With r2SCAN meta-GGA, we obtain for orthorhombic Hg2SeTe (space group Pmmn, orthorhombic) (with the lattice vectors of Sn2SeTe) (remark: doubtful) a near-Fermi-level density of states (DOS, window half-width ≈ 0.2 eV) of 0.609 states/eV per atom.
Calculations on tetragonal Mg2YSi2 (magnesium yttrium silicide) (space group P4/mmm, tetragonal) with DFT (PBEsol) yield a near-Fermi-level density of states (DOS, window half-width ≈ 0.2 eV) of 0.360 states/eV per atom, a Hill-averaged shear modulus GH of 43.86 GPa, a Young's modulus (Voigt–Reuss–Hill average) of 109.9 GPa, a stiffness matrix element C11 of 126.5 GPa, a stiffness matrix element C12 of 49.12 GPa and a stiffness matrix element C13 of 35.54 GPa.